Computed values

r2SCAN with HSE06 band edges run on Ag3In/ZnO(000-1) stack (remark: this method failed its lab check) finished: barrier height Φ_Bn = 0.43 eV, barrier height Φ_Bp = 2.07 eV
r2SCAN+rVV10 with HSE06 band edges run on Ag(111) on LiTaO3(11−20) (lithium niobate structure) finished: barrier height Φ_Bn = 1.34 eV
r2SCAN+rVV10 with HSE06 band edges run on WB2(0001)/BiSe2(10-1) (remark: this method failed a lab check: a barrier's change between two metals on one substrate) finished: barrier height Φ_Bn = 0.39 eV, barrier height Φ_Bp = 0.31 eV
r2SCAN+rVV10 with HSE06 band edges run on Ir2P(110)/Bi2Sn2O7(110) (remark: this method failed a lab check: a barrier's change between two metals on one substrate) finished: barrier height Φ_Bn = 1.07 eV
r2SCAN+rVV10 with HSE06 band edges run on Pt(111)/Sb2TeSe2(0001) (remark: this method failed a lab check: a barrier's change between two metals on one substrate) finished: barrier height Φ_Bn = -0.03 eV, barrier height Φ_Bp = 0.36 eV
r2SCAN+rVV10 with HSE06 band edges run on TiTe2(0001)/Bi2O3(11-1) (remark: this method failed a lab check: a barrier's change between two metals on one substrate) finished: barrier height Φ_Bn = 2.07 eV
r2SCAN+rVV10 with HSE06 band edges run on Co(0001) contact to monolayer BiOCl (remark: this method failed a lab check: a barrier's change between two contacts, against spectra) finished: barrier height Φ_Bn = -0.404 eV
r2SCAN with HSE06 band edges run on Er2Pt/Ga2AsP(001) stack (remark: this method failed its lab check; 4f levels left out) finished: barrier height Φ_Bn = 0.76 eV
r2SCAN with HSE06 band edges run on ErH2/β-Ga2O3(-201) stack (remark: this method failed its lab check; 4f levels left out) finished: barrier height Φ_Bn = -0.09 eV, barrier height Φ_Bp = 4.28 eV
r2SCAN+rVV10 with HSE06 band edges run on TaRu(101)/PbTe(100) (remark: this method failed a lab check: a barrier's change between two metals on one substrate) finished: barrier height Φ_Bn = -0.10 eV, barrier height Φ_Bp = 0.30 eV
r2SCAN+rVV10 with HSE06 band edges run on HfTe2 contact to monolayer Bi2Se3 (remark: this method failed a lab check: a barrier's change between two contacts, against spectra) finished: barrier height Φ_Bn = -0.555 eV
r2SCAN+rVV10 with HSE06 band edges run on RuB2(110)/Pb2ZrTiO6(100) [perovskite (110)] (remark: this method failed a lab check: a barrier's change between two metals on one substrate) finished: barrier height Φ_Bn = 0.73 eV
r2SCAN+rVV10 with HSE06 band edges run on P-6m2 TaN(10-10) on Pm-3m CsPbBr3(100) (remark: this method failed a lab check: a barrier's change between two metals on one substrate) finished: barrier height Φ_Bn = 0.77 eV, barrier height Φ_Bp = 0.03 eV
r2SCAN with HSE06 band edges run on ErZn12/ZnO(10-10) stack (remark: this method failed its lab check; 4f levels left out) finished: barrier height Φ_Bn = -0.17 eV
r2SCAN+rVV10 with HSE06 band edges run on Cmcm Pd3S(001) on Fd-3m Bi2Sn2O7(110) (remark: this method failed a lab check: a barrier's change between two metals on one substrate) finished: barrier height Φ_Bn = 0.91 eV
r2SCAN+rVV10 with HSE06 band edges run on W(110) on YAlO3(010) (orthorhombic perovskite structure) finished: barrier height Φ_Bn = 3.60 eV